{"formula": "Ag3Sc", "sg": "P4/nmm", "xc": "MS-B86bl", "remark": "doubtful: it includes the strain energy of another functional's geometry", "heat of formation [eV per atom]": -0.08}
{"formula": "ordered MnAl2.5Ga0.5", "sg": "Pbam", "xc": "r²SCAN", "remark": "not the ground state", "heat of formation [eV per atom]": -0.16}
{"formula": "Co2Sr2O5", "sg": "P4/mmm", "xc": "LDA", "remark": "doubtful: it includes the strain energy of another functional's geometry", "heat of formation [eV per atom]": -2.09}
{"formula": "Cr2ZnN", "sg": "P63/mmc", "xc": "optB88-vdW", "heat of formation [eV per atom]": -0.39}
{"formula": "CuRbGeF6", "sg": "P312", "xc": "LDA", "heat of formation [eV per atom]": -2.56}
{"formula": "Cu2SiSe3", "sg": "Cm", "case": "Cm ordered phase, 50% dissimilar pairs", "xc": "AM05", "remark": "doubtful: it includes the strain energy of another functional's geometry", "heat of formation [eV per atom]": -0.09}
{"formula": "Ni7Rh", "sg": "Fm-3m", "xc": "HSE06", "heat of formation [eV per atom]": -0.14}
{"formula": "CrAg5", "sg": "Cmmm", "xc": "MS-PBEl", "remark": "doubtful: it includes the strain energy of another functional's geometry", "heat of formation [eV per atom]": 0.12}